Si–O bond-breaking reaction of the SiO2 model cluster SiF3-OSi(OH)3 with HF and HCl in water, 3 further explicit waters, etchant at 1 mol/L, its parts already together, associative path
functional: PBE0-D3(BJ)/SMD//B3LYP-D4
remark: this method missed its lab check
Gibbs free energy change at 25 °C on going from the separated reactants to transition state 4 (breaking of the Si-O bond): 30.0 kJ mol⁻¹
product-complex free energy at 25 °C, referenced to the free reactants: 23.9 kJ mol⁻¹

attack of OH⁻, accompanied by N(CH3)4⁺, that cleaves the Si–O bond of SiF3-OSiH3 (a molecular model of SiO2) in water, 3 further explicit waters, etchant at 1 mol/L, its parts already together, associative path
functional: r2SCAN-D4/SMD//B3LYP-D4
remark: this method missed its lab check
Gibbs free energy change at 25 °C on going from the separated reactants to transition state 4 (breaking of the Si-O bond): -20.2 kJ mol⁻¹
product-complex free energy at 25 °C, referenced to the free reactants: -73.9 kJ mol⁻¹

Si-O bond breaking by H2F3⁻(aq) in SiO2 modeled as a Si(OH)3-OSiH3 cluster, 3 further explicit waters, etchant at 1 mol/L, associative path
functional: LC-ωPBE-D3(BJ)/SMD//B3LYP-D4
remark: this method missed its lab check; in ωB97M-V/SMD it lies below a neighboring minimum, so is no barrier from that side
Gibbs free energy change at 25 °C on going from the separated reactants to transition state 4 (breaking of the Si-O bond): 47.1 kJ mol⁻¹

reaction of Si(OH)3-N(SiH3)2 (Si3N4 cluster model) with two HF in water to break the Si–N bond, 3 further explicit waters, etchant at 1 mol/L, its parts already together, associative path
functional: ωB97M-V/C-PCM//B3LYP-D4
remark: this method missed its lab check
Gibbs energy of the fourth transition state relative to the separated reactants (Si-N breaks and 2 H transfers, 25 °C): 49.6 kJ/mol
product-complex free energy at 25 °C, referenced to the free reactants: -11.3 kJ mol⁻¹

cleavage of the Ge–Ge bond in GeF3-GeH3 (Ge cluster model) by F⁻ in aqueous solution, 3 further explicit waters, etchant at 1 mol/L, associative path
functional: ωB97M-V/C-PCM//B3LYP-D4
remark: this method missed its lab check; in ωB97M-V/SMD it lies below a neighboring minimum, so is no barrier from that side
ΔG(TS4) vs. separated reactants (2 H transfers, 25 °C): 97.7 kJ mol⁻¹

the aqueous cleavage of the Ge-O bond of Ge(OH)2F-OGe(OH)3 (a cluster model of GeO2) by acid hydrolysis with H3O⁺, 3 further explicit waters, etchant at 1 mol/L, associative path
functional: LC-ωPBE-D3(BJ)/SMD//B3LYP-D4
remark: this method missed its lab check; probably too high, as the hydronium must stay beside the bond
Gibbs free energy change at 25 °C on going from the separated reactants to transition state 4 (breaking of the Ge-O bond): 53.7 kJ mol⁻¹
product-complex free energy at 25 °C, referenced to the free reactants: 39.0 kJ mol⁻¹

Ge-O bond breaking by HF2⁻(aq) in GeO2 modeled as a GeCl3-OGeH3 cluster, 3 further explicit waters, etchant at 1 mol/L, associative path
functional: LC-ωPBE-D3(BJ)/SMD//B3LYP-D4
remark: this method missed its lab check
Gibbs free energy change at 25 °C on going from the separated reactants to transition state 4 (breaking of the Ge-O bond): 31.3 kJ mol⁻¹
product-complex free energy at 25 °C, referenced to the free reactants: -7.1 kJ mol⁻¹

the aqueous cleavage of the Si-N bond of SiF3-NH2 (a cluster model of silicon nitride) by HF2⁻, 3 further explicit waters, etchant at 1 mol/L, associative path
functional: LC-ωPBE-D3(BJ)/SMD//B3LYP-D4
remark: this method missed its lab check
free-energy change at 25 °C on going from the separated reactants to the fourth transition state (in which Si–N breaks and H is transferred): -23.9 kJ mol⁻¹
product-complex free energy at 25 °C, referenced to the free reactants: -98.1 kJ mol⁻¹